Calculated properties

Task: estimate the LAK result for PdK2 (P6/mmm, hexagonal).
Answer: V/N 31.2 Å^3/atom

Task: estimate the r²SCAN result for Ga2PAs (Cm, monoclinic) ((010) in-plane biaxial strain of +1%).
Answer: V/N 21.8 Å^3/atom

Q: What does PET-OMat-S (machine-learned potential) give for Cr2FeGa (F-43m)?
A: The V/N is 12.1 Å^3/atom.

Q: What does r²SCAN give for Zr2BAs (Cmcm, orthorhombic)?
A: The V/N is 16.9 Å^3/atom.

Q: What does vdW-DF3-opt1 give for cubic perovskite TaCsO3?
A: The V/N is 13.8 Å^3/atom.

Task: estimate the GGA-PBEsol result for Cs2GeClBr3 (Immm, orthorhombic).
Answer: V/N 36.1 Å^3/atom

Q: What does r²SCAN+D3(BJ) give for HfTi2Te6 (P-31m) (+1.2% biaxial strain in the (0001) plane)?
A: The V/N is 28.7 Å^3/atom.

Q: What does GGA-PBEsol give for ZnCo4Si3 (R3, rhombohedral) ((0001) in-plane biaxial strain of -1.6%)?
A: The V/N is 10.7 Å^3/atom.

Task: estimate the r²SCAN result for Ti6CuCo5 (Cmmm, orthorhombic) ((100) in-plane biaxial strain of +2%) (remark: doubtful).
Answer: V/N 13.9 Å^3/atom

Task: estimate the PET-OMat-S (machine-learned potential) result for Ni2PtCo3 (P2/m, monoclinic) (+1.5% uniaxial strain parallel to [010]).
Answer: V/N 11.9 Å^3/atom

Q: What does SevenNet-l3i5 (machine-learned potential) give for Pb3Sn2Si3 (Amm2, orthorhombic)?
A: The V/N is 32.5 Å^3/atom.

Task: estimate the OFR2 result for AgW2Ta (Fm-3m, cubic).
Answer: V/N 16.4 Å^3/atom

Q: What does MEAM (force field) give for CoMn5 (Cmmm, orthorhombic)?
A: The V/N is 12.1 Å^3/atom.

Q: What does GGA-PBEsol give for TaAs2 (C2/m, monoclinic)?
A: The V/N is 17.7 Å^3/atom.

Q: What does r²SCAN+D3(BJ) give for Sb2As2Te3 (Pm, monoclinic)?
A: The V/N is 28.8 Å^3/atom.

Task: estimate the GGA-PBEsol result for SnSi2O4 (Pmc21, orthorhombic).
Answer: V/N 11.4 Å^3/atom

Task: estimate the PET-MAD-S 1.6 (machine-learned potential) result for Fr4NaAg3S4 (C2/m) (at 2 GPa).
Answer: V/N 32.1 Å^3/atom

Q: What does rigid-ion Morse (force field) give for Ti2Ca3O7 (Cmc21, orthorhombic) ((001) in-plane biaxial strain of -0.75%)?
A: The V/N is 11.9 Å^3/atom.

Q: What does r²SCAN give for HfTiGe (P4/nmm) (+3% biaxial strain in the (110) plane)?
A: The V/N is 18.4 Å^3/atom.

Task: estimate the PET-MAD-S 1.6 (machine-learned potential) result for Al5PSb4 (I-4, tetragonal) (at p = 4.5 GPa).
Answer: V/N 25.6 Å^3/atom

Q: What does GFN1-xTB (tight binding) give for Pd7Ta (C2/m, monoclinic)?
A: The V/N is 15.1 Å^3/atom.

Q: What does r²SCAN give for FeSc2BaO6 (R-3, rhombohedral)?
A: The V/N is 13.3 Å^3/atom.

Q: What does PET-OMat-S (machine-learned potential) give for HgAg2GeSe4 (Pmn21, orthorhombic)?
A: The V/N is 27.5 Å^3/atom.

Task: estimate the GGA-PBEsol result for RhScGe (P-62m, hexagonal) (+0.8% uniaxial strain parallel to [11-20]).
Answer: V/N 16.1 Å^3/atom